With hybrid DFT (HSE06), we obtain for NiCdF₅ (C2/c, no. 15) a calculated VBM–CBM gap of 3.04 eV.